Q: What does rev-vdW-DF2 give for Ru(CH<sub>3</sub>CH(CH<sub>2</sub>)CH<sub>3</sub>)Cl<sub>3</sub> on Al-terminated RuAl(100) (remark: this method missed its lab check)?
A: The energy of formation from Ru(s), CH<sub>4</sub>(g), HCl(g) and H<sub>2</sub>(g) is -1.70 eV.

Q: What does r²SCAN+rVV10 give for SiH3Cl adsorbed on bare TiN(100) (coverage 0.86 per nm², intact) (remark: this method missed its lab check; the program warned about an electronic state; at best metastable, as a reacted form is lower in r2SCAN+rVV10)?
A: The adsorption energy E<sub>ads</sub> (negative = exothermic) is -0.86 eV.

Q: What does r²SCAN+rVV10//rev-vdW-DF2 give for the reaction HCl* → Cl* + H* on Si-terminated tetragonal MoSi2(112) precovered with 3.2 Cl per nm² (surface cell area 1.24 nm²) (remark: not checked against measurements)?
A: The reaction energy E<sub>rxn</sub>, non-interacting separate adsorbates is -1.19 eV.

Task: estimate the scalar-relativistic r²SCAN result for an isolated pair of neutral K and V atoms (lowest electronic state found, the interaction energy over the bare nuclei's repulsion) (remark: not checked against measurements; r2SCAN's free V atom has a configuration that isn't the lowest in CCSD(T)).
Answer: φ(r = 1.4 Å) 0.00356, φ(r = 1.5 Å) 0.00254, φ(r = 1.6 Å) 0.00180, φ(r = 1.8 Å) 0.000921, φ(r = 2 Å) 0.000478 and φ(r = 2.2 Å) 0.000233

Q: What does r²SCAN+rVV10 give for SiCl<sub>4</sub>(ads) on clean Ta(110) (associative (non-dissociative) adsorption at 0.81 nm⁻²) (remark: at best metastable, as a reacted form is lower in r2SCAN+rVV10)?
A: The Bader charge on the adsorbate (net, positive for electron loss) is -0.19 e and the Φ(with adsorbate) − Φ(without adsorbate) is -0.95 eV.

Task: estimate the r²SCAN-D4/SMD//B3LYP-D4 with no outer waters result for the aqueous conversion of [In(HP2O7)(OH)(H2O)3]⁻ (octahedral, singlet, ligand bound by 2 phosphoryl O, protonated at phosphoryl O) to [In(HP2O7)(OH)(H2O)2]⁻ (trigonal bipyramidal, singlet, ligand bound by 2 phosphoryl O, protonated at phosphoryl O) (balanced by liquid water; ligand, in any protonation state: pyrophosphate) (remark: not checked against measurements).
Answer: standard Gibbs energy change (ΔG°, 25 °C) 20.7 kJ mol⁻¹

Task: estimate the harmonic transition-state theory on r²SCAN+rVV10//rev-vdW-DF2 result for acac ligand loss from Al(CH<sub>3</sub>CH(CH<sub>2</sub>)CH<sub>3</sub>)2(acac)* to give Al(CH<sub>3</sub>CH(CH<sub>2</sub>)CH<sub>3</sub>)2* and acac* on the Al/Rh termination of RhAl(110) (acac: acetylacetonate) (remark: the same calculation in rev-vdW-DF2 missed its lab check on barriers; the barrier may be too low, as DFT didn't follow the whole path; DFT didn't follow the whole path).
Answer: base-10 logarithm of the forward reaction rate constant in s⁻¹ at 200 °C 3.1, base-10 logarithm of the forward reaction rate constant in s⁻¹ at 300 °C 5.4, base-10 logarithm of the forward reaction rate constant in s⁻¹ at 400 °C 7.0, log10 k<sub>b</sub> (s⁻¹ per site, unit coverages) at 300 °C 7.4 and log10 γ at 300 °C, γ = reaction probability per gas-surface collision 0.0

Q: What does PBEsol ΔSCF on r²SCAN+rVV10 geometries give for a surface N atom (bonded to 2 H and Si, and to Nb of the adsorbate; donating an H bond to N; 0.1 Å above the adsorbate-free surface's top heavy atom) beside intact adsorbed NbCl5 on β-Si<sub>3</sub>N<sub>4</sub>(0001) termination carrying 6.0 NH<sub>2</sub> + 6.0 NH per nm² (surface coverage 0.67 nm⁻²) (remark: its lab check passed, but had no case like this)?
A: The N 1s BE (vs. E<sub>vac</sub> of the adsorbate-free surface, one-point calibration to experiment) is 402.64 eV and the N 1s relative binding energy (substrate line set to zero) is 2.09 eV.

Task: estimate the B3LYP-D4/C-PCM with 12 explicit outer waters result for aqueous [Ru(NH3)5(OH)]²⁺ (octahedral, doublet).
Answer: average Ru–N distance for coordinated ammonia 2.124 Å, average Ru–O distance to the hydroxo ligands 2.013 Å, number of solute–outer water hydrogen bonds with the solute as donor 10 and number of hydrogen bonds donated to the solute by outer-shell water molecules 2

Q: What does PBEsol on r²SCAN geometries give for a single K atom inserted into an amorphous SiCN:H network with 21 at.% H (Fermi energy at midgap) (remark: not checked against measurements; the glass is a bond-switching model; the guest binds to a flaw of the glass in some cells)?
A: The energetically favored charge state is 1 e.

Q: What does harmonic transition-state theory on optB88-vdW//rev-vdW-DF2 give for the reaction CH3CH2OH* + F* → CH3CH2O* + HF* on W(110) (remark: the same calculation in rev-vdW-DF2 missed its lab check on barriers; a lower minimum lies just before the saddle)?
A: The log10 k<sub>fwd</sub> (s⁻¹ per site, unit coverages) at 200 °C is 9.5, the log10 k<sub>fwd</sub> (s⁻¹ per site, unit coverages) at 300 °C is 10.1 and the log10 k<sub>fwd</sub> (s⁻¹ per site, unit coverages) at 400 °C is 10.5.

Q: What does PBEsol give for Li<sub>2</sub>CdPb (space group Fm-3m, No. 225) (r2SCAN-optimized geometry)?
A: The ρ₀λ product (constant mean free path approximation) is 11.0 ×10⁻¹⁶ Ω m².

Task: estimate the r²SCAN ΔSCF on HSE06 geometries result for an O atom (bonded to 2 Si at 1.59 to 1.63 Å with an angle of 132°; 4.6 Å into the amorphous SiO2 from the interface) in a stack of atomistic model 2 of the all-amorphous SiO<sub>2</sub>-on-InGaZnO<sub>4</sub> stack (remark: atoms' shifts narrowly missed their lab check; one small model of the interface; includes this model's interface dipole).
Answer: O 1s binding energy shift relative to the average inside the amorphous InGaZnO<sub>4</sub> 2.01 eV

Task: estimate the r²SCAN+rVV10 result for one Y atom on free-standing graphene with a single C vacancy whose 3 rim atoms are replaced by N (remark: this method missed its lab check).
Answer: binding energy at the global-minimum site with respect to the free atom, positive if bound 6.35 eV, formation energy at the most stable site, referenced to bulk Y -2.02 eV and energy of the most strongly bound site measured from the adatom state on the pristine sheet -4.61 eV

Task: estimate the r²SCAN+rVV10 result for a coherent epitaxial Hf film on Mg(0001).
Answer: film strain from lattice mismatch, own HCP (0001) reference (+ = tensile, − = compressive) -0.3 %

Task: estimate the PBEsol result for polar orthorhombic (Pca21) ZrO2 with Y on 6.25% of the cation sites and Nb on 6.25% of the cation sites ((001) film at 0% biaxial strain, one quasi-random Zr28Y2Nb2O64 cell) (remark: not checked against measurements).
Answer: calculated band-gap energy (counting any defect levels) 3.16 eV

Q: What does r2SCAN give for a F<sub>i</sub> center in titanium disilicide (space group Cmcm, No. 63) (additional low-energy F_i geometry, neighbours Si ×1 and Ti ×2, nearest pristine-lattice Si site at 1.18 Å)?
A: The F vibrational energy ħω (lowest of three modes, frozen host lattice) is 26 meV, the second-lowest of the three local vibrational mode energies of F (host atoms fixed) is 47 meV and the energy of the highest of the three local vibrational modes of F in a frozen host lattice is 69 meV.

Task: estimate the HSE06 (partly with r²SCAN force constants) + T-matrix and Boltzmann transport result for a Ca<sub>Si</sub> center in 4H-silicon carbide (space group P6<sub>3</sub>mc, No. 186) (4H, Si(k) site, q = -2, defect concentration 1×10²⁰ cm⁻³, free-carrier scattering neglected, directionally averaged) (remark: the same calculation in r2SCAN missed its lab check on dopants that give free carriers; from a small supercell, whose images affect the defect strongly).
Answer: κ<sub>L</sub> (300 K, defect mass perturbation only) 406 W m-1 K-1

Q: What does HISS give for V_N near the interfaces of Si<sub>3</sub>N<sub>4</sub> on polar-terminated Al<sub>0.25</sub>Ga<sub>0.75</sub>N (0.8 Å deep in Al<sub>0.25</sub>Ga<sub>0.75</sub>N from interface 2, the N-polar (000-1) face of Al<sub>0.25</sub>Ga<sub>0.75</sub>N in contact with Si<sub>3</sub>N<sub>4</sub>, coordinated by 3 Ga and 1 Si) (remark: one site in one model; one charge is only metastable; the same calculation in HSE06 missed its lab check)?
A: The (-1/-2) charge transition level above the VBM of Al<sub>0.25</sub>Ga<sub>0.75</sub>N is 4.61 eV.

Q: What does ωB97X-D3(BJ) give for the gas-phase ligand exchange Ir(acac)(cod) + BH3 → IrH(cod) + BH2OC(CH3)(CHC(CH3)(O)) (acac: acetylacetonate, cod: 1,5-cyclooctadiene)?
A: The Ir–O bond distance (reacting bond, first reactant) is 2.06 Å, the BO_Mayer(Ir–O) of the reacting bond in reactant 1 is 0.87, the Ir Hirshfeld charge (first reactant) is 0.20 e, the B–H interatomic distance for the bond undergoing reaction in the second reactant is 1.20 Å, the Mayer's bond order for the reacting boron-hydrogen bond in the second-listed reactant is 0.98 and the Hirshfeld (stockholder) charge of boron in the second reactant is 0.18 e.

Task: estimate the r²SCAN+rVV10 result for Sr:HfO<sub>2</sub> in the antipolar Pbca phase, 3.12 cation% Sr, with compensating V_O on 1.56% of O sites (on a (111) polar-phase template at -3% epitaxial strain, in its own energetically favored orientation, one Hf<sub>31</sub>SrO<sub>63</sub> quasirandom configuration) (remark: not checked against measurements).
Answer: calculated band-gap energy (counting any defect levels) 4.63 eV

Q: What does r²SCAN+rVV10//rev-vdW-DF2 give for the loss of one H atom from adsorbed CH<sub>3</sub>CHCHC to the Co(0001) surface, leaving CH<sub>3</sub>CCHC* and H* (remark: the same calculation in rev-vdW-DF2 missed its lab check)?
A: The activation energy (E<sub>a</sub>) relative to the adsorbed reactant state is 0.61 eV.

Task: estimate the r²SCAN+rVV10 result for monoclinic (P21/c) ZrO<sub>2</sub> where La and Ce occupy 12.5% and 6.25% of the cation sites and compensating vacancies occupy 3.12% of the O sites (fully relaxed, single Zr<sub>26</sub>La<sub>4</sub>Ce<sub>2</sub>O<sub>62</sub> SQS).
Answer: monoclinic angle 97.5 deg and volume per cation site 36.81 Å³

Task: estimate the ωB97M-V/SMD//B3LYP-D4 result for the aqueous cleavage of the Si-O bond of Si(CH2Cl)(OH)2-OSiH3 (a cluster model of a low-k film or a silane's monolayer) by OH⁻ (3 further explicit waters, etchant at 1 mol/L, associative path) (remark: this method missed its lab check; the change with temperature is unreliable).
Answer: largest free energy barrier at 80 °C measured from the reactants or any preceding minimum 54.7 kJ mol⁻¹ and per-bond log10 TST rate (rate in s⁻¹) for 1 M etchant at T = 80 °C 4.8

Task: estimate the PBEsol result for the CsCl-type NiAl Σ3 (112)[1-10] symmetric tilt boundary with Co replacing Al (solute coverage 1.24 atoms/nm²) (remark: not checked against measurements).
Answer: E<sub>seg</sub> (best site, relative to the matching site in bulk NiAl, negative if bound) -0.38 eV

Q: What does r²SCAN with semicore states give for an In atom (bonded to 6 O at 2.14 to 2.32 Å) in amorphous mixed oxide of indium, gallium and zinc in the atomic proportions 4:2:3 (pristine, quenched model 1) (remark: such values missed their lab check, which had only other elements; a learned potential made the glass)?
A: The quadrupole coupling constant C_Q of ¹¹⁵In is 204 MHz.

Task: estimate the PW6B95-D3(BJ)//ωB97X-D3(BJ) result for the gas-phase abstraction Si(CH3)3(N(CH3)2) + OH → Si(CH2)(CH3)2(N(CH3)2) + H2O (remark: the same calculation in ωB97M-V missed its lab check on activation energies).
Answer: activation enthalpy ΔH‡ at 298 K for the doublet pathway from isolated reactants -15.0 kJ mol⁻¹

Task: estimate the r2SCAN result for an O atom (bonded to 2 In and 2 Zn at 1.92 to 2.21 Å) in a-InGaZnO<sub>4</sub> cooled at a rate of 270 × 10¹² K/s (pristine, quenched model 3) (remark: such values missed their lab check; a learned potential made the glass).
Answer: ¹⁷O C_Q 3.66 MHz and electric field gradient asymmetry parameter 0.66

Task: estimate the LAK on r²SCAN geometries result for an O atom (bonded to 2 Ga and 1 Zn; 3.62 Å from the defect) at an O vacancy (charge +2; the missing O was bonded to 1 Ga and 3 Zn; nearest metals Zn at 2.1 Å, Zn at 2.2 Å, Zn at 2.3 Å, Ga at 2.4 Å and Zn at 3.5 Å) in amorphous ternary oxide containing gallium and zinc in a mole ratio of 1 to 5 (remark: such values missed their lab check; a learned potential made the glass; includes a lasting rearrangement of the glass).
Answer: ¹⁷O C_Q 3.76 MHz

Q: What does harmonic transition-state theory on rev-vdW-DF2 give for Al(N(CH<sub>3</sub>)<sub>2</sub>)2* + TiCl<sub>4</sub>* → Al(N(CH<sub>3</sub>)<sub>2</sub>)2Cl* + TiCl<sub>3</sub>* on the Al-terminated Al<sub>3</sub>Ti(110) surface (remark: this method missed its lab check on barriers)?
A: The log10 k<sub>fwd</sub> (s⁻¹ per site, unit coverages) at 200 °C is 5.2, the log10 k<sub>fwd</sub> (s⁻¹ per site, unit coverages) at 300 °C is 6.5, the log10 k<sub>fwd</sub> (s⁻¹ per site, unit coverages) at 400 °C is 7.4 and the log10 k<sub>b</sub> (s⁻¹ per site, unit coverages) at 300 °C is 7.2.

Q: What does HSE06 give for one F atom replacing one O atom in amorphous In-Ga-Zn oxide (In:Ga:Zn atomic ratio 2:1:3) (O site, first-shell In at 2.15, 2.18, 2.22 and 2.28 Å in the undefected cell) (remark: a learned potential made the glass; not checked against measurements; one site in one model; includes a lasting rearrangement of the glass)?
A: The (1+/1−) CTL below the CBM is -1.22 eV.

Task: estimate the DD-PBE0 on HSE06 geometries result for a vacancy of O in HfSiO4 (space group I41/amd) (charge +1, spin 1/2, about Cs symmetry, nucleus: O with 1 Si at 1.66 Å and 2 Hf at 2.14 to 2.26 Å, 3.88 Å from the atom with the most spin) (remark: this charge is never the stable one).
Answer: ¹⁷O A<sub>iso</sub> -8.48 MHz, b(¹⁷O) in A∥ = a + 2b -1.60 MHz and Voronoi spin population of the atom 0.030 electrons